Calculated properties

With HSE06, we obtain for Cr1 Na4 O8 Sc3 (space group R-3m) a computed bandgap of 4.83 eV. With r2SCAN, we obtain for As2 Ca1 O8 Sr2 (space group R-3m) a VB1–VB2 splitting of 0.00 eV. Calculations on Cu3 Pd2 Zn3 (space group Pmmm) with r2SCAN yield an ε_1 at 633 nm of -11 and an Im(ε) at 633 nm of 12. With r²SCAN+rVV10, we obtain for Ag1 Ba1 Gd1 Se3 (space group Cmcm) a m_e* of 0.79 m₀. With r2SCAN, we obtain for Rh8 Ti1 (space group I4/mmm) a stiffness matrix element C11 of 475 GPa, a stiffness matrix element C12 of 115 GPa, a stiffness matrix element C13 of 205 GPa, a stiffness matrix element C33 of 388 GPa, a stiffness matrix element C44 of 182 GPa and a stiffness matrix element C66 of 107 GPa. With r²SCAN + spin-orbit coupling, we obtain for ordered Rb1.5Li1.5Sb (space group R-3m) a r²SCAN bandgap including SOC of 1.46 eV. Calculations on Be1 Bi2 K4 (space group R-3m) with HSE06 yield a computed bandgap of 1.11 eV. With r2SCAN, we obtain for Ba2 Ga1 In2 (space group C2/m) an atomic volume of 35.9 Å^3/atom.